Calculated properties

Neutral V<sub>P</sub> (site 3 of 3) in monoclinic In<sub>6</sub>P<sub>3</sub>As<sub>2</sub>Sb (Pm, #6) (24-site supercell) was studied in DFT-PBEsol (remark: doubtful), where its net spin moment of the cell equals 0.324 μB and its largest spin moment on one atom equals 0.033 μB.

Within hybrid DFT (HSE06), N<sub>C</sub> in hexagonal Mn<sub>2</sub>ZnC (P6<sub>3</sub>/mmc, #194) (x_N = 25%) is found to have a net spin moment of the cell of 22.09 μB and a largest spin moment on one atom of 3.183 μB.

Within r2SCANh, a neutral He interstitial in KAgRuF6 (P312) (27-atom cell) is found to have a net spin moment of the cell of 6 μB.

Ag<sub>Ga</sub> in GaP (gallium phosphide) (1 in every 27 substituted) was studied in DFT (LDA) (remark: doubtful: the moment doesn't fit the electron count, so bands are partly filled on this k-mesh), where its net spin moment of the cell equals 0.742 μB and its largest spin moment on one atom equals 0.085 μB.

Within GAM, neutral As<sub>Ga</sub> (site 4 of 4) in monoclinic InGa<sub>4</sub>NAs<sub>4</sub> (Cm, #8) (30-site supercell) (remark: doubtful: the k-mesh, or the interpolation on it, may be too coarse) is found to have a net spin moment of the cell of 0.222 μB and a largest spin moment on one atom of 0.022 μB.

Within DFT (r2SCAN), a neutral Ba vacancy in BaMg2As2O8 (R-3) (52-atom cell) is found to have a net spin moment of the cell of 2 μB and a largest spin moment on one atom of 0.199 μB.

Br<sub>S</sub> (site 2 of 3) in orthorhombic MgCu<sub>2</sub>SiS<sub>4</sub> (Pmn2<sub>1</sub>, #31) (1 in every 16 substituted) was studied in DFT (LDA), where its net spin moment of the cell equals 1 μB and its largest spin moment on one atom equals 0.222 μB.

Neutral V<sub>Mg</sub> (site 3 of 4) in monoclinic ordered Mg<sub>0.8</sub>Cd<sub>0.2</sub>Te (Cm, #8) (30-site supercell) was studied in SOGGA (remark: doubtful: the moment doesn't fit the electron count, so bands are partly filled on this k-mesh), where its net spin moment of the cell equals 1.438 μB and its largest spin moment on one atom equals 0.152 μB.

Se<sub>As</sub> in orthorhombic CrAs<sub>2</sub> (chromium diarsenide) (Pnn2, #34) (1 in every 24 substituted) was studied in DFT (r2SCAN) (remark: doubtful), where its net spin moment of the cell equals 0.041 μB and its largest spin moment on one atom equals 2.781 μB.

Gd<sub>Ti</sub> in cubic strontium titanate (Pm-3m, #221) (x_Gd = 25%) was studied in DFT-PBEsol, where its net spin moment of the cell equals 6.052 μB and its largest spin moment on one atom equals 6.540 μB.

Within DFT (r2SCAN), neutral S<sub>Ag</sub> in orthorhombic SrLaAgS<sub>2</sub>Te (Cmcm, #63) (36-site supercell) (remark: doubtful) is found to have a net spin moment of the cell of 0.333 μB and a largest spin moment on one atom of 0.080 μB.

Neutral Ni<sub>Cu</sub> (site 1 of 2) in tetragonal Ni<sub>3</sub>Cu<sub>4</sub> (I4/mmm, #139) (35-site supercell) was studied in DFT (r2SCAN) (remark: doubtful), where its net spin moment of the cell equals 7.332 μB.

Pb<sub>Tl</sub> (site 1 of 2) in rhombohedral Tl<sub>2</sub>HgGeBr<sub>6</sub> (R3, #146) (1 in every 6 substituted) was studied in DFT-PBEsol (remark: doubtful), where its net spin moment of the cell equals 0.108 μB and its largest spin moment on one atom equals 0.033 μB.

Sb<sub>Zn</sub> (next to 4 S) in trigonal Zn<sub>3</sub>S<sub>2</sub>Se (P31m, #157) (x_Sb = 16.7%) was studied in hybrid DFT (HSE06) (remark: doubtful: the cells may be in different spin or electronic states, so their differences needn't come from the stated change), where its net spin moment of the cell equals 0.000 μB and its largest spin moment on one atom equals 0.000 μB.

Within optB88-vdW, Te<sub>P</sub> in triclinic MgP<sub>2</sub>H<sub>10</sub>O<sub>10</sub> (P-1, #2) (1 in every 4 substituted) is found to have a net spin moment of the cell of 1 μB and a largest spin moment on one atom of 0.184 μB.

Within r2SCAN+rVV10, neutral As<sub>i</sub> in monoclinic ordered Ga<sub>0.5</sub>Al<sub>0.5</sub>As (Pm, #6) (48-site supercell) is found to have a net spin moment of the cell of 1 μB and a largest spin moment on one atom of 0.180 μB.

A neutral W-on-Zr antisite in ZrW2O8 (Pmn21) (44-atom cell) was studied in DFT (r2SCAN), where its net spin moment of the cell equals 2 μB and its largest spin moment on one atom equals 0.869 μB.

Co<sub>Os</sub> in rhombohedral Li<sub>4</sub>OsH<sub>6</sub> (R-3c, #167) (1 in every 4 substituted) was studied in r2SCAN+rVV10, where its net spin moment of the cell equals 1 μB and its largest spin moment on one atom equals 0.637 μB.

Ni<sub>Cu</sub> in chalcopyrite copper indium telluride (1 in every 10 substituted) was studied in DFT-PBEsol (remark: doubtful), where its net spin moment of the cell equals 0.272 μB and its largest spin moment on one atom equals 0.141 μB.

Within PBEsol+SOC, Si substituting for Li in Li3NbO4 (I-43m) (1 in 12) is found to have a net spin moment of the cell of 0.997 μB, a largest spin moment on one atom of 0.406 μB and a largest orbital moment on one atom, in size of 0.020 μB.

Within r2SCAN+rVV10, In<sub>V</sub> in cubic Cs<sub>2</sub>VBr<sub>6</sub> (Fm-3m, #225) (1 in every 4 substituted) is found to have a net spin moment of the cell of 2 μB and a largest spin moment on one atom of 0.884 μB.

Within DFT (r2SCAN), a neutral As vacancy (next to 3 Pd and 6 Y) in YPdAs (P31m) (27-atom cell) (remark: doubtful: the moment doesn't fit the electron count, so bands are partly filled on this k-mesh) is found to have a net spin moment of the cell of 0.549 μB and a largest spin moment on one atom of 0.034 μB.

Sb<sub>Se</sub> (next to 3 Cu and 1 Ta) in tetragonal ordered Cu<sub>3</sub>Ta<sub>0.5</sub>Nb<sub>0.5</sub>Se<sub>4</sub> (I-4m2, #119) (1 in every 16 substituted) was studied in DD-r2SCANH (remark: doubtful), where its net spin moment of the cell equals 0.011 μB and its largest spin moment on one atom equals 0.004 μB.

Sb<sub>Cu</sub> (site 1 of 2) in triclinic CuPtF<sub>6</sub> (P-1, #2) (1 in every 6 substituted) was studied in PBEsol+U, where its net spin moment of the cell equals 4 μB and its largest spin moment on one atom equals 0.706 μB.